Formula & Space group & Method & Result \\
\hline
tetragonal Ta$_{2}$Mo & I4/mmm, No. 139 & r2SCAN+rVV10, from the optical spectrum & intraband plasma frequency 6.82 eV \\
orthorhombic TaO(AsO$_{4}$) & Pnma, No. 62 & DD-r2SCANH with spin-orbit coupling & difference between the lowest direct and fundamental band gaps (E$_{dir}$ − E$_{g}$) in DD-r2SCANH 0.00 eV \\